Computed values

With LDA, we obtain for the neutral Ca self-interstitial (Ca_i) in Ba4Ca5 (I4/mmm, #139) (27-atom cell, Ca-rich) (remark: doubtful: it includes the strain energy of another functional's geometry) a formation energy E_f of 0.36 eV.

Calculations on a neutral vacant O site (VO) (site 2 of 6) in CdZnSiO4 (Cm, #8) (28-atom cell, from the pure elements) with HSE06 (remark: doubtful: it includes the strain energy of another functional's geometry) yield a formation energy E_f of 4.74 eV.

With HSE06, we obtain for a neutral vacant In site (VIn) (site 4 of 6) in PdNi3In6 (P3m1, #156) (30-atom cell, from the pure elements) (remark: doubtful: it includes the strain energy of another functional's geometry) a formation energy E_f of 1.67 eV.

With r²SCAN+SOC, we obtain for a neutral In vacancy (site 1 of 2) in Pd12AuIn3 (P4/mmm) (32-atom cell, from the pure elements) (remark: doubtful: it includes the strain energy of another functional's geometry) a formation energy E_f of 3.41 eV.

With PBEsol, we obtain for a neutral vacant O site (VO) (site 3 of 3) in La2HfO5 (C2/c, #15) (48-atom cell, from the pure elements) a formation energy E_f of 6.40 eV.

With optB88-vdW, we obtain for a neutral Mo-on-Te antisite defect (MoTe) in TaMoS3Te (Imm2, #44) (24-atom cell, from the pure elements) (remark: doubtful: it includes the strain energy of another functional's geometry) a formation energy E_f of 2.21 eV.

Calculations on a neutral N vacancy (site 5 of 8) in Y3In3Ga2N8 (Pm) (32-atom cell, from the pure elements) with HSE06 (remark: doubtful: it includes the strain energy of another functional's geometry) yield a formation energy E_f of 2.10 eV.

With LDA, we obtain for a neutral Si-on-Ge antisite defect (SiGe) (site 2 of 2) in Ge2Si3C3 (Pm, #6) (32-atom cell, from the pure elements) (remark: doubtful: it includes the strain energy of another functional's geometry) a formation energy E_f of -0.21 eV.

With r²SCAN+SOC, we obtain for a neutral Zn-on-Cd antisite defect (ZnCd) in CdHgZn2Te4 (Pmm2, #25) (32-atom cell, from the pure elements) (remark: doubtful: it includes the strain energy of another functional's geometry) a formation energy E_f of 0.03 eV.

Calculations on the neutral Sc self-interstitial (Sc_i) in BaScB2O6 (R-3, #148) (30-atom cell, from the pure elements) with r2SCAN (remark: doubtful: it includes the strain energy of another functional's geometry) yield a formation energy E_f of -9.01 eV.

Calculations on a neutral vacant Pd site (VPd) (next to 2 Ga, 2 Ge and 7 Pd) in Pd8Ga2Ge (Immm, #71) (33-atom cell, from the pure elements) with HSE06 (remark: doubtful: it includes the strain energy of another functional's geometry) yield a formation energy E_f of 0.75 eV.

With PBEsol, we obtain for a neutral Pd interstitial in La2ZrPd9 (P4/mmm) (24-atom cell, from the pure elements) a formation energy E_f of 2.30 eV.

With HSE06, we obtain for a neutral vacant Sr site (VSr) (next to 3 Ca, 12 Rh and 1 Sr) in Sr3CaRh8 (Cm, #8) (36-atom cell, from the pure elements) (remark: doubtful: it includes the strain energy of another functional's geometry) a formation energy E_f of 3.02 eV.

Calculations on a neutral vacant Al site (VAl) (site 2 of 7) in Al7P6As (R3m, #160) (56-atom cell, from the pure elements) with PBEsol yield a formation energy E_f of 4.67 eV.

With PBEsol, we obtain for a neutral Mg-on-Ga antisite defect (MgGa) (site 2 of 2) in Mg3Ga2Si3N8 (P-4, #81) (32-atom cell, from the pure elements) a formation energy E_f of 0.54 eV.

Calculations on a neutral B interstitial in La2RhGe (Amm2) (24-atom cell, from the pure elements) with HSE06 (remark: doubtful: it includes the strain energy of another functional's geometry) yield a formation energy E_f of -0.01 eV.

With optB88-vdW, we obtain for a neutral vacant vanadium site (Va_V) (14-fold site) in V8W5 (R-3m, #166) (52-atom cell, V-rich) (remark: doubtful: it includes the strain energy of another functional's geometry) a formation energy E_f of 2.25 eV.

Calculations on a neutral interstitial O atom (O_i) in MnNi6Zn (P-6m2, #187) (24-atom cell, from the pure elements) with PBEsol yield a formation energy E_f of -0.01 eV.

With WC, we obtain for a neutral interstitial N atom (N_i) in VHf2TaC4 (R-3m, #166) (32-atom cell, from the pure elements) (remark: doubtful: it includes the strain energy of another functional's geometry) a formation energy E_f of 1.46 eV.

Calculations on a neutral La-on-Pd antisite defect (LaPd) (site 1 of 3) in La2Pd4Zn3In (P-4m2, #115) (30-atom cell, from the pure elements) with PBEsol yield a formation energy E_f of 1.89 eV.

With GAM, we obtain for a neutral Sn vacancy (site 1 of 3) in SnSi3 (Pm) (24-atom cell, Si-rich) (remark: doubtful: it includes the strain energy of another functional's geometry) a formation energy E_f of 1.10 eV.

Calculations on a neutral interstitial Ar atom (Ar_i) in LiAgCl2 (P-4m2, #115) (32-atom cell, from the pure elements) with MACE-MPA-0 (machine-learned potential) (remark: doubtful) yield a formation energy E_f of 1.22 eV.

Calculations on a neutral vacant Zn site (VZn) in CdZnSeTe (I212121, #24) (32-atom cell, from the pure elements) with r2SCAN yield a formation energy E_f of 3.03 eV.

Calculations on a neutral Co-on-Ni antisite defect (CoNi) in LaCoNi (P-6m2, #187) (24-atom cell, from the pure elements) with HSE06 (remark: doubtful: it includes the strain energy of another functional's geometry) yield a formation energy E_f of -4.90 eV.

Calculations on a neutral Pd-on-Ni antisite defect (PdNi) in Pd13Ni2 (P-1, #2) (30-atom cell, Ni-rich) with MACE-MPA-0 (machine-learned potential) yield a formation energy E_f of -0.15 eV.

Calculations on the neutral Rb self-interstitial (Rb_i) in Rb2GeF6 (P63mc, #186) (36-atom cell, from the pure elements) with r2SCAN yield a formation energy E_f of 1.62 eV.

With BEEF-vdW, we obtain for a neutral Nb-on-W antisite in Nb4WMo5 (P4/mmm) (40-atom cell, from the pure elements) (remark: doubtful: it includes the strain energy of another functional's geometry) a formation energy E_f of -0.19 eV.

With HSE06, we obtain for a neutral interstitial H atom (H_i) in In2GaAl3As6 (P31m, #157) (36-atom cell, from the pure elements) (remark: doubtful: it includes the strain energy of another functional's geometry) a formation energy E_f of 2.26 eV.

Calculations on a neutral K vacancy (16-fold site) in K8Na3Tl13 (R-3m) (24-atom cell, from the pure elements) with LDA (remark: doubtful: it includes the strain energy of another functional's geometry) yield a formation energy E_f of 1.15 eV.

Calculations on a neutral Co vacancy (next to 4 Co and 4 Fe) in FeCo2 (P4/mmm) (24-atom cell, Co-rich) with r2SCAN yield a formation energy E_f of 1.92 eV.

With r2SCAN, we obtain for the neutral As self-interstitial (As_i) in Al6P4AsSb (Pm, #6) (48-atom cell, from the pure elements) a formation energy E_f of 3.30 eV.

With TM, we obtain for a neutral vacant Au site (VAu) (site 1 of 2) in Ca8PdAu5 (I-4, #82) (28-atom cell, from the pure elements) (remark: doubtful: it includes the strain energy of another functional's geometry) a formation energy E_f of 1.28 eV.